Hf₂S₃Te in No. 12, -2% [010] uniaxial strain by MS0 => density of states within about 0.4 eV of the Fermi level 0.152 states/eV per atom
Fe₈Ag in No. 139, -2.4% equibiaxial strain in (001) by DFT (PBEsol) => volume 11.7 Å³ per atom